With r2SCAN, we obtain for Cu66B17Ni17 amorphous alloy (remark: a learned potential made the glass) a density of 8.425 g/cm³, a mean coordination of 11.8, a mean bond length of 2.443 Å and a formation energy of 0.0830 eV/atom.
With r2SCAN+rVV10, we obtain for a-Si0.75C0.25 (2.141 g/cm3) (remark: a learned potential made the glass) a Young's modulus of 107 GPa, a mean bond length of 2.159 Å, a formation energy of 0.342 eV/atom and a pressure of -4.9 GPa.
With r2SCAN with HSE06's shift, we obtain for a-Ge40Se31Sb29 (remark: a learned potential made the glass) a refractive index at 1550 nm of 4.629.
With r2SCAN+rVV10, we obtain for amorphous ZnO-doped Ga2O3 (23 mol% ZnO) (remark: a learned potential made the glass) a density of 5.166 g/cm³, a Young's modulus of 109 GPa, a mean coordination of the cations of 4.50, a mean bond length of 1.902 Å and a formation energy of -1.95 eV/atom.
Calculations on a-Se59As18Ge16P7 with r2SCAN with HSE06's shift (remark: a learned potential made the glass; this method failed a lab check: Tauc gap, between like materials) yield a calculated Tauc gap of 1.62 eV.
With r2SCAN+rVV10, we obtain for a-Si0.73C0.27 (2.199 g/cm3) (remark: a learned potential made the glass) a Young's modulus of 121 GPa, a mean bond length of 2.144 Å, a formation energy of 0.332 eV/atom and a pressure of -5.4 GPa.
With r2SCAN, we obtain for amorphous Fe55Co23Ni11Zr11 (remark: a learned potential made the glass) a density of 7.923 g/cm³, a mean coordination of 12.6, a mean bond length of 2.640 Å and a formation energy of 0.00617 eV/atom.
With r2SCAN with HSE06's shift, we obtain for a-SnO2-In2O3-SiO2-ZnO (28.9 mol% SiO2, 15.6 mol% In2O3 and 6.9 mol% ZnO, balance SnO2) (remark: a learned potential made the glass) a calculated Tauc gap of 2.82 eV and a refractive index at 633 nm of 1.915.
With r2SCAN with HSE06's shift, we obtain for a-Se38Sb22Ge21As19 (remark: a learned potential made the glass; this method failed a lab check: Tauc gap, between like materials) a calculated Tauc gap of 0.887 eV.
Calculations on a-Se50As27Te14.9Ge8 with HSE06 (remark: a learned potential made the glass) yield a calculated gap without tail states of 1.97 eV.
Calculations on a-Si0.58Y0.28B0.14O0.75N0.69 with r2SCAN with HSE06's shift (remark: a learned potential made the glass) yield a calculated Tauc gap of 4.75 eV and a refractive index at 633 nm of 1.899.
Calculations on Co64P23Ni13 amorphous alloy with r2SCAN (remark: a learned potential made the glass) yield a density of 8.007 g/cm³, a mean coordination of 11.8, a mean bond length of 2.465 Å and a formation energy of -0.159 eV/atom.
With r2SCAN+rVV10, we obtain for amorphous In42Sn36Zn13Hf9 oxide (remark: a learned potential made the glass) a density of 6.920 g/cm³, a Young's modulus of 124 GPa, a mean coordination of the cations of 5.66, a mean bond length of 2.106 Å and a formation energy of -1.95 eV/atom.
Calculations on amorphous Mo74Ti21N5 with r2SCAN (remark: a learned potential made the glass) yield a density of 8.653 g/cm³, a mean coordination of 12.6, a mean bond length of 2.858 Å and a formation energy of 0.110 eV/atom.
With r2SCAN+rVV10, we obtain for amorphous Si75P11Mg8K6 oxide (remark: a learned potential made the glass) a density of 2.290 g/cm³, a Young's modulus of 59.2 GPa, a mean coordination of the cations of 4.25, a mean bond length of 1.785 Å and a formation energy of -2.87 eV/atom.
With r2SCAN+rVV10, we obtain for a-Al2O3-HfO2-Sc2O3 (38.7 mol% HfO2 and 11.3 mol% Sc2O3, balance Al2O3) (remark: a learned potential made the glass) a density of 5.117 g/cm³, a Young's modulus of 145 GPa, a mean coordination of the cations of 5.14, a mean bond length of 1.941 Å and a formation energy of -3.43 eV/atom.
With r2SCAN+rVV10, we obtain for amorphous Ge38Se33Te29 (remark: a learned potential made the glass) a density of 4.830 g/cm³, a Young's modulus of 21.2 GPa, a mean coordination of 2.77, a mean bond length of 2.518 Å and a formation energy of -0.0719 eV/atom.
With r2SCAN with HSE06's shift, we obtain for amorphous Si81Al10B9 oxynitride with 75% N (remark: a learned potential made the glass) a calculated Tauc gap of 4.94 eV and a refractive index at 633 nm of 1.912.
With r2SCAN with HSE06's shift, we obtain for amorphous Zr54Hf38Lu8 oxide (remark: a learned potential made the glass) a calculated Tauc gap of 5.21 eV and a refractive index at 633 nm of 2.138.
Calculations on amorphous Si84Ca16 oxynitride with 18% N with r2SCAN+rVV10 (remark: a learned potential made the glass) yield a density of 2.553 g/cm³, a Young's modulus of 87.5 GPa, a mean coordination of the cations of 4.27, a mean bond length of 1.813 Å and a formation energy of -2.64 eV/atom.
Calculations on a-Si0.92Al0.08O1.08N0.58 with r2SCAN+rVV10 (remark: a learned potential made the glass) yield a density of 2.622 g/cm³, a Young's modulus of 129 GPa, a mean coordination of the cations of 3.98, a mean bond length of 1.685 Å and a formation energy of -2.20 eV/atom.
Calculations on amorphous Ti52Nb24Ge15Ta9 oxide with r2SCAN (remark: a learned potential made the glass) yield a static dielectric constant of 23.6.
Calculations on a-Ge45Se28Sb17Te10 with r2SCAN with HSE06's shift (remark: a learned potential made the glass; this method failed a lab check: Tauc gap, between like materials) yield a calculated Tauc gap of 0.380 eV.
Calculations on amorphous Zn28Hf14Te58 oxide with r2SCAN+rVV10 (remark: a learned potential made the glass) yield a density of 5.982 g/cm³, a Young's modulus of 56.8 GPa, a mean coordination of the cations of 4.37, a mean bond length of 1.991 Å and a formation energy of -1.61 eV/atom.
With r2SCAN, we obtain for a-B2O3-SiO2-SrO (36.9 mol% SiO2 and 9.2 mol% SrO, balance B2O3) (remark: a learned potential made the glass) a static dielectric constant of 4.24.
Calculations on a-La2O3-TiO2-Al2O3-SiO2 (33.8 mol% La2O3, 14.4 mol% SiO2 and 10.1 mol% Al2O3, balance TiO2) with r2SCAN with HSE06's shift (remark: a learned potential made the glass) yield a calculated Tauc gap of 4.72 eV and a refractive index at 633 nm of 2.027.
With r2SCAN with HSE06's shift, we obtain for a-Sb52Te40Ge8 (remark: a learned potential made the glass; this method failed a lab check: Tauc gap, between like materials) a calculated Tauc gap of 0.354 eV.
Calculations on a-S28Ge27Se25Sb20 with r2SCAN with HSE06's shift (remark: a learned potential made the glass; this method failed a lab check: Tauc gap, between like materials) yield a calculated Tauc gap of 1.17 eV.
With r2SCAN+rVV10, we obtain for a-HfO2-MgO-Nb2O5 (46.2 mol% MgO and 2.6 mol% Nb2O5, balance HfO2) (remark: a learned potential made the glass) a density of 7.052 g/cm³, a Young's modulus of 136 GPa, a mean coordination of the cations of 5.72, a mean bond length of 2.069 Å and a formation energy of -3.39 eV/atom.
Calculations on a-Ta2O5-BaO (37.9 mol% Ta2O5, balance BaO) with r2SCAN (remark: a learned potential made the glass) yield a static dielectric constant of 14.6.
With r2SCAN, we obtain for a-HfO2-Y2O3-Al2O3-ZrO2 (16.9 mol% Y2O3, 13 mol% Al2O3 and 7.8 mol% ZrO2, balance HfO2) (remark: a learned potential made the glass) a static dielectric constant of 16.8.
With r2SCAN+rVV10, we obtain for a-Hf0.75Si0.25O1.56N0.3 (remark: a learned potential made the glass) a density of 7.896 g/cm³, a Young's modulus of 128 GPa, a mean coordination of the cations of 5.69, a mean bond length of 2.041 Å and a formation energy of -3.17 eV/atom.